First-principles data

crystal  space group  system  method  remark  result
Ca2H3Cl  No. 164  -  r²SCAN  -  lattice constant a 3.840 Å; lattice constant c 6.563 Å; density 2.350 g/cm³; mean distance to the nearest neighbour 2.393 Å; mean distance from Cl to its 14 nearest neighbours 3.106 Å
HfRuCoAl  No. 216  -  HSE  -  lowest optical phonon at the zone centre (negative if imaginary) 207.7 cm⁻¹
WCo  No. 123  -  r²SCAN  -  density 15.65 g/cm³; mean distance to the nearest neighbour 2.623 Å; lattice constant a 2.647 Å; lattice constant c 3.677 Å; mean distance from the Co site to its 12 nearest neighbours 2.631 Å
KInO2  No. 194  -  HSE  without LO-TO splitting  top optical phonon 522 cm-1
Ta4Nb3  No. 139  -  MS-PBEl  -  calculated band gap 0.00 eV
MnSF  P3m1  -  rVV10  not the ground state  lowest optical phonon at the zone centre (negative if imaginary) 145.9 cm⁻¹
MoAl  Fd-3m  -  r²SCAN  doubtful: two programs disagree under PBEsol  electron-phonon coupling constant λ 0.204
Ba3FeBi2O9  No. 164  at 3 GPa  r²SCAN  -  volume 14.6 Å³/atom
Ga3Al2PSb4  R3m  -  PET-OMAD-S (machine-learned potential)  -  elastic constant C44 24.81 GPa; Poisson's ratio (Hill average) 0.275; Vickers hardness (empirical estimate) 4.237 GPa; longitudinal speed of sound in a polycrystal 4.337 km/s; transverse speed of sound in a polycrystal 2.417 km/s; elastic Debye temperature 267.1 K
HgRhF6  R-3  -  HSE  -  volume 15.1 Å³/atom
AgLi2PS4  No. 121  +6.75% shear strain between [100] and [001]  PET-OMat-S (machine-learned potential)  -  lowest optical phonon at the zone centre (negative if imaginary) 53.72 cm⁻¹
PbFCl-type BaFI  -  -  PET-MAD-S 1.6 (machine-learned potential)  -  energy of formation -3.31 eV/atom
Ti3S2Se4  No. 156  -0.5% biaxial strain in the (0001) plane  r2SCAN+D3(BJ)  -  volume 20.8 Å³/atom
SrZrO2Se  P4mm  -  PET-OMAD-S (machine-learned potential)  -  shear modulus (Hill average) 32.92 GPa; Young's modulus (Hill average) 88.06 GPa; elastic constant C11 184.8 GPa; elastic constant C12 61.19 GPa; elastic constant C13 67.44 GPa; elastic constant C33 94.46 GPa
Sc2SbSe  No. 187  -  GGA-PBEsol  without LO-TO splitting  top optical phonon 271 cm-1
TiVTaS6  P3m1  -  rVV10  -  lowest optical phonon at the zone centre (negative if imaginary) -48.74 cm⁻¹
La3ZnN3  No. 123  -  GGA-PBEsol  -  density of states within about 0.2 eV of the Fermi level 0.424 states/eV per atom; shear modulus (Hill average) 63.60 GPa; Young's modulus (Hill average) 161.3 GPa; elastic constant C11 194.2 GPa; elastic constant C12 91.34 GPa; elastic constant C13 67.31 GPa
dihafnium silicide  No. 140  +1% uniaxial strain along [110]  r2SCAN+SOC  -  density of states within about 0.2 eV of the Fermi level 0.337 states/eV per atom; energy relative to the unstrained cell 1.378 meV/atom; uniaxial stress, positive in tension 2.386 GPa
Ba2TiTaO6  No. 225  -  r²SCAN  -  volume 13.3 Å³/atom
Ti5Rh3  No. 229  -  GGA-PBEsol  -  lowest optical phonon at the zone centre (negative if imaginary) 124.2 cm⁻¹; electron-phonon coupling constant λ 0.683; electrons' mean free path at 300 K 2.486 nm
Pt4I3Br5  P1  -  GGA-PBEsol  -  shear modulus (Hill average) 6.79 GPa; Young's modulus (Hill average) 16.79 GPa; highest zone-centre vibration of the computed cell 238.4 cm⁻¹; energy of mixing from PtI2 and PtBr2 in the P21/c structure 7.073 meV/atom; Poisson's ratio (Hill average) 0.236; longitudinal speed of sound in a polycrystal 1.636 km/s
TlSnSe3  No. 162  -  rVV10  -  energy of formation -0.15 eV/atom
TiRuPdPt  Pmmm  -  GGA-PBEsol  -  bulk modulus 253 GPa
PtSBr2  P21/m  -  rVV10  -  lowest optical phonon at the zone centre (negative if imaginary) 36.28 cm⁻¹